{"compound": "Ni4S", "system": "(001) film, about 10 Å thick, with Cu for the outermost Ni", "method": "DFT (r2SCAN)", "density of states within about 0.2 eV of the Fermi level [states/eV per atom]": 0.797}
{"compound": "CuZr8", "space_group": "I4/mmm", "system": "(100) face, 18.9 Å film", "method": "hybrid DFT (HSE06)", "density of states within about 0.2 eV of the Fermi level [states/eV per atom]": 0.857}
{"compound": "AlMnB", "space_group": "C2/m", "system": "(010) face, 4.4 Å film", "method": "r2SCAN+rVV10", "net magnetic moment [μB/atom]": 0.75}
{"compound": "Zr5Si2As", "space_group": "Fmmm", "system": "point defect W_Zr (4-fold site), 1 in 20", "method": "hybrid DFT (HSE06)", "density of states within about 0.4 eV of the Fermi level [states/eV per atom]": 0.574}
{"compound": "Rh2Pt2Ca3Ge4", "space_group": "C2/m", "system": "point defect In_Ge (3-fold site), 1 in 12", "method": "AM05", "remark": "doubtful: it includes the strain energy of another functional's geometry", "substitution energy [eV]": 0.74}
{"compound": "Zr2Pt9Sn", "space_group": "P4/mmm", "system": "neutral Sn-on-Pt antisite (site 2 of 4), 24-atom cell, from the pure elements", "method": "hybrid DFT (HSE06)", "remark": "doubtful: it includes the strain energy of another functional's geometry", "formation energy [eV]": 2.76}
{"compound": "diamond (carbon)", "method": "PET-OMAD-S (machine-learned potential)", "bulk modulus [GPa]": 424, "experiment": "bulk modulus 420 GPa (diamond, single crystal)"}
{"compound": "In2AlAs2Sb", "space_group": "Cm", "method": "DFT-PBEsol", "elastic Debye temperature [K]": 250.1}
{"compound": "nickel germanate", "space_group": "I41/amd", "system": "point defect Bi_Ge, 1 in 4", "method": "DFT (r2SCAN)", "lattice constant a [Å]": 5.904, "lattice constant c [Å]": 8.411, "mean distance from the doped site to its 4 nearest neighbours [Å]": 2.112, "change in volume per atom [%]": 5.325}
{"compound": "BiLa4As2", "space_group": "P21/m", "system": "neutral point defect As_i, 28-atom cell", "method": "DFT (r2SCAN)", "largest shift of a host atom [Å]": 0.991}
{"compound": "RbK3Na2As2", "space_group": "P3m1", "system": "(11-20) surface, 13.3 Å film", "method": "hybrid DFT (HSE06)", "surface energy [J/m2]": 0.32}
{"compound": "Cu2CaP2", "space_group": "P4/nmm", "system": "neutral point defect Ca_Cu (5-fold site), 30-atom cell", "method": "r2SCAN-L", "density of states within about 0.4 eV of the Fermi level [states/eV per atom]": 0.254}
{"compound": "ordered Hf0.25Zr0.75Si2", "space_group": "Cm", "method": "rSCAN", "density of states within about 0.4 eV of the Fermi level [states/eV per atom]": 0.269}
{"compound": "Al5AgNi4", "space_group": "P4/mmm", "method": "MACE-MPA-0 (machine-learned potential)", "volume [Å³/atom]": 12.9}
{"compound": "Zn3Cd3SeTe5", "space_group": "P3m1", "system": "neutral point defect Te_Zn (next to 1 Se and 3 Te), 36-atom cell, from the pure elements", "method": "DFT (LDA)", "remark": "doubtful: it includes the strain energy of another functional's geometry", "formation energy [eV]": 1.95}
{"compound": "Zr2Sc2O7", "space_group": "C2/m", "system": "(010) face, 13.3 Å film", "method": "DFT (r2SCAN)", "calculated band gap [eV]": 4.34}